Computed values

We ran r2SCAN on NbPd<sub>4</sub>Ge in C2/c and found that its Nb 4d PDOS at E<sub>F</sub> (states/eV/Nb atom) is 1.27, its Pd 4d PDOS at E<sub>F</sub> (states/eV/Pd atom) is 0.31, its Ge 4s PDOS at E<sub>F</sub> (states/eV/Ge atom) is 0.063 and its Ge 4p PDOS at E<sub>F</sub> (states/eV/Ge atom) is 0.35.
We ran r2SCAN on La<sub>3</sub>Ag<sub>2</sub>Sn<sub>4</sub> in C2/m and found that its La 5d PDOS at E<sub>F</sub> (states/eV/La atom) is 0.75, its La 4f PDOS at E<sub>F</sub> (states/eV/La atom) is 0.056, its Ag 4d PDOS at E<sub>F</sub> (states/eV/Ag atom) is 0.039, its Sn 5s PDOS at E<sub>F</sub> (states/eV/Sn atom) is 0.023 and its Sn 5p PDOS at E<sub>F</sub> (states/eV/Sn atom) is 0.16.